Crystal; Symmetry; Case; Functional; Remark; Result
rhombohedral Bi2Se3; R-3m; As on Bi's site, with the pure elements as reservoirs; r²SCAN+rVV10 with HSE06 band edges; not checked against measurements; "formation energy with the Fermi level at midgap 0.91 eV; favored charge state for the Fermi level at the gap center 0.00 e"
β-Si3N4(0001) (NH2: 6.0 nm⁻², NH: 6.0 nm⁻²); -; "band of the scissor of NH2 bonded to Si (the higher in wavenumber of 2 such; one mode per cell) at the reacting site after the step N-H* + N-Hf(NH2)3* → (N)2Hf(NH2)2* + NH3 (earlier: HfCl4 binds at N-H and loses Cl as HCl, then NH3 replaces the grafted group's Cl with NH2, releasing HCl (three times)), 1.5 nm² cell"; rev-vdW-DF2; "such values missed their lab check in r2SCAN+rVV10; the product may have lower forms"; ω_harm 1573 cm^-1
gas-phase dissociative electron attachment e⁻ + Co(NH2)(cod) → Co(NH2)⁻ + cod; -; cod: 1,5-cyclooctadiene; ωB97M-V//ωB97X-D3(BJ); not checked against measurements; 0 K thermochemical limit for the reaction 1.00 eV
one Hf atom on free-standing monolayer 1T-HfSe2 with one Se vacancy in the upper face; -; -; r²SCAN+rVV10; "this method missed its lab check; may not be converged"; "saddle-point energy for permeation relative to the free atom -3.02 eV; saddle-point energy for Hf permeation through the sheet, relative to bulk Hf 3.67 eV; ΔE_TS for passing through the sheet (ref. adatom on pristine sheet) 1.49 eV"
4H-CSi; -; Cl–P complex (Cl_C–P_Si), 4H polytype, charge +1, spin 1/2, on the hexagonal site of C and the hexagonal site of Si, about Cs symmetry, nucleus: P with 3 C at 1.81 Å and 3 Si at 2.47 Å, part of the defect, 4.25 Å from the atom with the most spin; HSE06; -; atomic spin population (Voronoi partitioning) 0.000 electrons
phosphorus diffusion along the (20-21)[1-210] symmetric tilt grain boundary in hexagonal close-packed ruthenium; -; -; RPBE; the same calculation in r2SCAN missed its lab check; "migration barrier of the P_Ru–V_Ru complex in the [1-210] direction 1.22 eV; migration barrier of the P_Ru–V_Ru complex in the [10-1-4] direction 2.68 eV; E_m^[1-210] (P interstitial/interstitialcy) 1.15 eV; E_m^[10-1-4] (P interstitial/interstitialcy) 3.41 eV"
Si0.5Ge0.5(100) surface with OH on the Si atom and H on the Ge atom of every dimer, on alternating sides of the dimer row; -; etch step (*GeH)(*Si)2Si(OH) + HF(g) + HF(g) → (*Si)2SiF(OH) + *GeH2 + HF(g) (HF breaking the Si-Ge dimer bond, with a second HF as the proton's relay), at the Si that starts bonded to O at 1.66, Si at 2.35, Si at 2.36 and Ge at 2.47 Å, whose 2.47 Å bond breaks, 1.22 nm² cell; r²SCAN+rVV10; one random arrangement of the alloy; outward surface dipole change per cell from before to after the step, with any gas-phase product removed -0.04 e Å
gas-phase oxidative addition Ru(cod)(CO)2 + CH3CH2I → Ru(C2H5)(cod)I(CO)2; -; cod: 1,5-cyclooctadiene; transition-state theory with Eckart tunneling on ωB97M-V//ωB97X-D3(BJ); "this method missed its lab check on rates; may be far slower at low pressure; backside and radical paths weren't searched"; "log10 per-collision reaction probability (HPL, 100 °C) -15.5; log10 per-collision reaction probability (HPL, 200 °C) -13.7; log10 per-collision reaction probability (HPL, 300 °C) -12.5; log10 per-collision reaction probability (HPL, 400 °C) -11.6"
RuSi; Pm-3m; V on Si's site, rich limits set by the pure elements or spontaneous vacancies, ignoring other compounds; RPBE on r²SCAN geometries; "not checked against measurements; the lone guest isn't fully relaxed; a moment differs between the k-meshes"; "solution energy of V under Ru-rich conditions, relative to bulk V 0.06 eV; solution energy of V under Si-rich conditions, relative to bulk V 0.53 eV"
a-Ga-Zn-O (cation ratio Ga:Zn = 2:1); -; "Ga atom (neighbours O at 1.83, 1.85, 1.96 and 1.99 Å; nearest metal Zn at 2.68 Å; 2.74 Å from the defect) at an O vacancy (charge +2; the missing O was bonded to 3 Ga; nearest metals Ga at 2.7 Å, Ga at 2.7 Å, Ga at 3.3 Å, Zn at 3.3 Å and Ga at 3.3 Å)"; r²SCAN; "such values missed their lab check; a learned potential made the glass"; "gallium-71 quadrupolar coupling C_Q 21.4 MHz; electric field gradient asymmetry parameter 0.80"
α-Ga2O3 (R-3c) with Nb on 6.25% of the Ga sites (2.6×10²¹ cm⁻³); -; periodic array of neutral dopants, at the undoped r2SCAN lattice, no spin-orbit coupling; r²SCAN; "not checked against measurements; dopant states pin the Fermi level, so the carrier count is an estimate"; "average position of the lowest majority-spin Nb d state in the conduction band above E_VBM 4.03 eV; lower edge of the lowest majority-spin Nb d band in the conduction band relative to the VBM 3.97 eV; E_top − E_VBM of the lowest majority-spin Nb d resonance in the conduction band 4.08 eV; electron filling of the lowest-lying majority-spin niobium d level within the conduction band 96 %; Nb site-projected fraction of the lowest majority-channel Nb d-like CB state 79 %"
GaSb; F-43m; Te on Sb's site at the Ga core of the 90° Shockley partial, Burgers vector 1/6⟨112⟩, line along ⟨110⟩, glide plane (111), core structure: glide set, with the double-period reconstruction, one defect per 17.3 Å of line; r²SCAN; -; "d_NN(Te), bulk, q = +1 2.76 Å; Lowdin charge of Te, bulk defect in charge state +1 0.28 e"
N2OSi2; -; Si primary knock-on atom (PKA), sinoite structure, axes c < b < a, bonded to 3 N and 1 O, 200-atom cell at 0 K, kicked along [-0.32 1 -0.84], 36° from pointing at a bonded neighbour, on a line that passes 1.0 Å from the O atom 3.6 Å ahead, one trajectory after a recoil of 61.6 eV; r²SCAN molecular dynamics; -; "kinetic energy of the primary knock-on atom at 413.66 fs 0.20 eV; kinetic energy of the primary knock-on atom at 619.76 fs 0.30 eV"
aqueous cleavage of the Si-C bond of SiF3-CH=CH2 (a cluster model of a low-k film, as made or after a plasma) by water; -; 3 further explicit waters, in pure water, associative path; r²SCAN-D4/SMD//B3LYP-D4; this method missed its lab check; "Gibbs free energy barrier at 25 °C (largest rise from the reactants or any preceding minimum) 92.9 kJ mol⁻¹; log10(k_Eyring/s⁻¹) per bond at 25 °C in pure water -3.5"
vacant In site close to the coherent, pseudomorphic In0.5Ga0.5As/InP(001) interface; -; 8.1 Å into the In0.5Ga0.5As from interface 1, at a site bonded to 4 As; HSE06; "one site in one model; a metastable level; the defect moves or rebonds away from this site; this method missed its lab check"; "defect transition level above the valence band of In0.5Ga0.5As for charge +3 → +2, without lattice relaxation after the transition 0.58 eV; lattice relaxation energy following the vertical +3 → +2 transition 0.32 eV; defect transition level above the valence band of In0.5Ga0.5As for charge +2 → +3, without lattice relaxation after the transition -0.16 eV; lattice relaxation energy following the vertical +2 → +3 transition 0.42 eV; ΔQ (+3/+2) 8.2 amu^½ Å"
non-crystalline As2Se3; -; one CH4 molecule, at one cell's bottleneck, centred 2.2 Å from the nearest atom of the undisturbed glass, closest contact H to As 2.57 Å; PBE0-D3(BJ) on r²SCAN+rVV10 geometries; "not checked against measurements; a learned potential made the glass; one of the path's saddles is unconfirmed, so the barrier may be too low; a lower path may be missing"; "activation energy for permeation, from the gas phase to the top of the easiest path through the glass 1.00 eV; percolation barrier for diffusion through the glass, measured from the deepest site 1.22 eV"
one Ca atom on free-standing monolayer 1H-MoS2 with O in place of both S atoms of one column; -; -; HSE06+rVV10 on r²SCAN+rVV10 geometries; "the same calculation in r2SCAN+rVV10 missed its lab check; may not be converged"; "−ΔE_ads at the most stable site, relative to the free atom 2.41 eV; saddle-point energy for permeation relative to the free atom 2.94 eV; energy of the lowest-energy site referenced to the adatom on the pristine sheet -0.87 eV; ΔE_TS for passing through the sheet (ref. adatom on pristine sheet) 4.48 eV"
reaction Ni(acac)2* + H* → Ni(acac)* + Hacac* on Al-terminated NiAl(100); -; Hacac: acetylacetone (enol), acac: acetylacetonate; optB88-vdW//rev-vdW-DF2; "the same calculation in rev-vdW-DF2 missed its lab check; the path may rise further; an H atom lies under the surface at this top, so a lower path may exist; the barrier may be far too high, as the path may not begin at the reactant's lowest pose; only an estimate, as no saddle converged"; E_act vs. separately adsorbed reactants 2.75 eV
A-La2O3; -; N–vacancy complex (N_O–V_O), charge 0, spin 1/2, on the O site with 6 La at a mean 2.73 Å and the O site with 4 La at a mean 2.39 Å, about Cs symmetry, nucleus: La with 6 O at 2.36 to 2.85 Å and 1 N at 2.41 Å, 5.49 Å from the atom with the most spin; r²SCAN on HSE06 geometries; the isotropic part lacks core polarization; "isotropic part of the ¹³⁹La hyperfine tensor 13.1 MHz; axial component T of the ¹³⁹La A-tensor (A∥ = a_iso + 2T) 0.13 MHz"
bare In0.5Ga0.5As (110) substrate; -; O atom (bonded to Ru, and to Ga and In of the surface) of intact adsorbed RuO4, coverage 0.69 per nm²; HSE06 ΔSCF on r²SCAN+rVV10 geometries; "not checked against measurements; the alloy is an ordered stand-in; a bond of the surface opens; less sure, as electrons probably drifted into a level that the hole pulls down"; O 1s core-level shift (CLS) from the line of O bound to Ru in gas-phase RuO4 -4.20 eV
second transition state for cleavage of the Sn–O bond in the SnO2 cluster model Sn(OH)3-OSn(OH)3 by HF2⁻ in water; -; "no further explicit waters, etchant at 1 mol/L, a path on which the metal first binds the new group; at this point: Sn-F forms"; ωB97M-V/SMD//B3LYP-D4; -; "bond order (Wiberg) of the Sn–O linkage to the departing fragment 0.76; IAO charge on the central Sn atom 2.04 e; IAO partial charge of the leaving oxygen atom -1.03 e; Wiberg index for the partially formed Sn-F bond 0.05"
m-O2Zr; -; C–Mg complex (C_O–Mg_Zr), in its lowest form at each charge; HSE06; "the supercell may bias an open shell's anisotropy; not checked against measurements"; "biaxial strain coefficient of the formation energy, (001) plane, tensile strain positive, charge state q = 0 -10 meV/%; slope of defect formation energy vs. axial tensile strain, uniaxial stress in the [100] direction, q = 0 -58 meV/%"
theta-Al2O3; -; vacancy–H complex (V_Al–H_i), charge 0, spin 1, on the Al site with 4 O at a mean 1.77 Å, about C1 symmetry, nucleus: O with 2 Al at 1.90 Å, with the most spin; DD-PBE0 on HSE06 geometries; -; "isotropic part of the ¹⁷O hyperfine tensor -26.0 MHz; electron–nuclear dipolar coupling constant T for ¹⁷O (A∥ = A_iso + 2T) -67.7 MHz; ¹⁷O quadrupolar coupling constant C_Q -15.9 MHz; atomic spin population (Voronoi partitioning) 0.924 electrons"
amorphous Ga-Zn oxide (Ga:Zn = 5:1); -; "O atom (bonded to 2 Ga and 1 Zn; 3.94 Å from the defect) at interstitial H (charge -1; as a hydroxyl; nearest metals Ga at 2.4 Å, Ga at 2.6 Å, Ga at 2.7 Å, Zn at 3.0 Å and Ga at 3.2 Å)"; r²SCAN; "not checked against measurements; a learned potential made the glass; metals trap two of the electrons; without the cell's charged background, about 0.2 eV higher per unit of positive charge; with the core hole its sign may differ"; "O 1s BE shift (initial state only) vs. mean O BE of the defect-free film -0.43 eV; initial-state chemical shift of the O 1s XPS binding energy from the same atom's defect-free value -0.35 eV"
the reaction Si2H6* → SiH3SiH2* + H* on Si-terminated TaSi2(10-12) precovered with 7.9 Br per nm²; -; 1.53 nm² cell; optB88-vdW//rev-vdW-DF2; "the same calculation in rev-vdW-DF2 missed its lab check on clean surfaces' barriers; the surface itself rearranges; an adsorbed state may be short-lived; the layer has a lower arrangement that the search missed; the saddle has no imaginary mode on a rigid slab; the layer rearranges into a higher form than its reference, and a lower one may exist; may include a further rebuilding of the surface; DFT didn't follow the whole path"; reverse E_a relative to isolated adsorbed products 0.49 eV
bare GaAs(110); -; Ta atom (bonded to 5 N, and to As of the surface) of intact adsorbed Ta(NMe2)5, coverage 0.74 per nm²; r²SCAN on r²SCAN+rVV10 geometries; -; "ground-state QTAIM charge of Ta 2.51 e; q_Bader(Ta) with the core hole (hole charge included) 2.18 e; Bader electron gain ΔN of the adsorbate in response to core ionization (overestimates the transferred charge) 0.28"
Pt(111)/Pca2_1-Hf0.5Zr0.5O2(111)/Pt(111) junction in short circuit; -; 6 cation planes thick, ordered alloy, fcc Pt strained to fit the film, abrupt single-domain model, polarization counted from cubic fluorite, with 1/2 O removed and 1/2 N added for each outermost cation at its top interface, polarized toward the top interface; TASK on r²SCAN+rVV10 geometries; "not checked against measurements; an electrode reconstructed; an electrode reconstructed in the reference capacitor"; Φ_n(top interface) − Φ_n(stoichiometric top interface) -0.27 eV
the aqueous cleavage of the Si-Br bond of Si(SiH3)3-Br (a cluster model of silicon after a halogen's etch) by acid hydrolysis with H3O⁺; -; 2 further explicit waters, etchant at 1 mol/L, associative path; LC-ωPBE-D3(BJ)/SMD//B3LYP-D4; "this method missed its lab check; no saddle was found, so a constrained structure stands in for it; probably too high, as the hydronium must stay beside the bond"; free energy of the second transition state (Si–Br bond breaking) relative to the isolated reactants at 25 °C 79.2 kJ mol⁻¹
Si2W; I4/mmm; Si-site Ir, rich limits set by the pure elements or spontaneous vacancies, ignoring other compounds; r²SCAN; "not checked against measurements; may not be converged with the cell's size"; "solution energy of Ir under W-rich conditions, relative to bulk Ir 2.28 eV; solution energy of Ir under Si-rich conditions, relative to bulk Ir 2.75 eV"
Ni3Si; Pm-3m; Si-site Mo; r²SCAN; not checked against measurements; solution energy of Mo relative to bulk Mo and bulk Si 2.04 eV
Ge-Ge bond oxidation of Ge(GeH3)3-GeH3 (germanium cluster model) by peracetic acid with HF in aqueous solution; -; 3 further explicit waters, etchant at 1 mol/L, its parts already together, one-step oxidation; ωB97M-V/C-PCM//B3LYP-D4; "this method missed its lab check; the change with temperature is unreliable; B3LYP-D4 and ωB97M-V disagree, so the saddle may be misplaced; probably too high, as this functional overestimates saddles with a long O-O bond; ωB97M-V's barriers for Ge and SiGe are far above those from measured etch rates"; common logarithm of the transition-state theory (TST) rate per bond per second with 1 molar pre-associated etchant at 80 °C -12.6
zinc-blende CdTe; -; Cd-site Cu, in its lowest form at each charge; DD-r²SCAN; not checked against measurements; "V_rel (q = -1, E_F = VBM) -23.6 Å3; relaxation volume in charge state -1 with the Fermi level at the conduction band minimum -37.0 Å3; ∂E^f/∂ε_biax, (001) plane, tensile ε > 0, q = -1, E_F = VBM 41 meV/%; ∂E_form/∂ε for [110] uniaxial loading with free lateral relaxation, tensile strain positive, charge -1, Fermi energy at the VBM 20 meV/%"